{"formula": "Ni₃AuO", "sg": "Pm3̄m", "case": "Ga atom occupying an Au lattice site, 1 out of 7", "xc": "GGA-PBEsol", "density of states within about 0.4 eV of the Fermi level [states/eV per atom]": 1.132}
{"formula": "SbAsS₃", "sg": "Pnma", "case": "Pb atom occupying a Sb lattice site, 1 out of 8", "xc": "r2SCAN+D3(BJ)", "remark": "doubtful: the cells may differ in a second way, such as a distortion that only some of them made, so their differences needn't come from the stated change", "substitution energy [eV]": -0.14}
{"formula": "Ta₂Ge", "sg": "Pnma", "case": "(100) slab, thickness t = 10.2 Å", "xc": "r2SCAN+SOC", "remark": "doubtful: it includes the strain energy of another functional's geometry", "surface energy [J/m²]": 3.13}
{"formula": "MgTiTa₂O₈", "sg": "C2", "case": "Bi atom occupying a Ti lattice site, 1 out of 4", "xc": "GGA-PBEsol", "substitution energy [eV]": 7.68}
{"formula": "PtAu₄Ag", "sg": "Cmc2₁", "case": "(010) slab, thickness t = 7.4 Å", "xc": "r²SCAN", "remark": "doubtful: the cells may differ in a second way, such as a distortion that only some of them made, so their differences needn't come from the stated change", "density of states within about 0.2 eV of the Fermi level [states/eV per atom]": 0.334}
{"formula": "CaMg₂Zn₉", "sg": "C2/m", "case": "(100) slab, thickness t = 8.5 Å", "xc": "optB88-vdW", "remark": "doubtful: it includes the strain energy of another functional's geometry", "surface energy [J/m²]": 1.35}
{"formula": "MgAg2AsS4", "sg": "I-4", "case": "neutral As vacancy, 32-atom cell, from the pure elements", "xc": "HSE", "remark": "doubtful: it includes the strain energy of another functional's geometry", "formation energy [eV]": 1.37}
{"formula": "D019 WIr₃", "case": "Sb atom occupying a W lattice site, 25% Sb-doped", "xc": "HSE12", "density of states within about 0.4 eV of the Fermi level [states/eV per atom]": 0.385}
{"formula": "MgSn₃", "sg": "I4/mmm", "xc": "AM05", "density of states within about 0.4 eV of the Fermi level [states/eV per atom]": 0.509}
{"formula": "HfFe₄Ge₂", "sg": "P4₂/mnm", "xc": "GGA-PBEsol", "formation energy [eV per atom]": -0.33}
{"formula": "PdIn₄", "sg": "P4/nbm", "xc": "GGA-PBEsol", "volume [Å³ per atom]": 22.9}
{"formula": "Ge₂Si", "sg": "C2", "case": "(001) slab, H-capped slab of thickness 12.1 Å", "xc": "r²SCAN", "ionization potential [eV]": 5.26}
{"formula": "Sc₈C₂N₃", "sg": "C2/m", "case": "(110) slab, thickness t = 5.5 Å", "xc": "HSE", "calculated band gap [eV]": 0.00}
{"formula": "CaBiO₂I", "sg": "Cmcm", "case": "(110) slab, thickness t = 5.2 Å", "xc": "LDA", "electron affinity [eV]": 2.29}
{"formula": "Au₅Sn₂Sb₂", "sg": "C2/m", "case": "(010) slab, thickness t = 4.4 Å", "xc": "r²SCAN", "remark": "doubtful: the cells may differ in a second way, such as a distortion that only some of them made, so their differences needn't come from the stated change", "work function [eV]": 4.71}
{"formula": "VMnCoSi", "sg": "F4̄3m", "case": "(110) slab, thickness t = 4.0 Å", "xc": "optPBE-vdW", "remark": "doubtful", "density of states within about 0.2 eV of the Fermi level [states/eV per atom]": 0.884, "spin polarisation near the Fermi level [%]": -26.81, "largest spin moment on one atom [μB]": 1.070}
{"formula": "Pt₆PdNi₈", "sg": "C2/m", "case": "neutral vacancy on the Pt sublattice (site 2 of 2), supercell size: 30 atoms", "xc": "HISS", "remark": "doubtful: the cells may be in different spin or electronic states, so their differences needn't come from the stated change", "density of states within about 0.4 eV of the Fermi level [states/eV per atom]": 0.292, "spin polarisation near the Fermi level [%]": -18.85, "net spin moment of the cell [μB]": 21.02, "largest spin moment on one atom [μB]": 1.445}
{"formula": "Pd₃Ag₁₃", "sg": "Amm2", "case": "Li atom occupying a Pd lattice site (next to 11 Ag and 1 Pd), 1 out of 6", "xc": "r²SCAN", "density of states within about 0.4 eV of the Fermi level [states/eV per atom]": 0.256}
{"formula": "Rb₃K₂CuP₂", "sg": "R3̄m", "xc": "HISS", "shear modulus (Hill average) [GPa]": 9.54, "Young's modulus (Hill average) [GPa]": 24.78, "elastic constant C11 [GPa]": 38.35, "elastic constant C12 [GPa]": 15.01, "elastic constant C13 [GPa]": 5.94, "elastic constant C33 [GPa]": 54.22}
{"formula": "Ta₅Te₂", "case": "Sb atom occupying a Ta lattice site (next to 13 Ta and 1 Te) in a sheet, 1 out of 20", "xc": "GGA-PBEsol", "remark": "doubtful", "work function [eV]": 4.06}
{"formula": "chalcopyrite copper aluminum selenide", "sg": "I4̄2d", "case": "B atom occupying an Al lattice site, 1 out of 8", "xc": "LDA", "remark": "doubtful: it includes the strain energy of another functional's geometry", "substitution energy [eV]": 2.25}
{"formula": "La₂NiAgZn", "sg": "P2₁/m", "case": "(001) slab, thickness t = 20.7 Å", "xc": "GGA-PBEsol", "surface energy [J/m²]": 0.81}
{"formula": "Sc₂NbSi₂", "sg": "P4/mbm", "case": "W atom occupying a Sc lattice site, 1 out of 12", "xc": "PET-OMat-S (machine-learned potential)", "substitution energy [eV]": 0.76}
{"formula": "HfTa₂Mn₃", "sg": "P4/mmm", "case": "(110) slab, thickness t = 8.6 Å", "xc": "HSE", "spin polarisation near the Fermi level [%]": -52.40, "largest spin moment on one atom [μB]": 3.672}